Calculated properties

| Compound | Symmetry | Method | Energy of mixing from Ga4NAs3 and Al4NAs3 in the I-42m structure [meV/atom] |
|---|---|---|---|
| AlGa3NAs3 | Cm, #8 | GGA-PBE | -0.507 |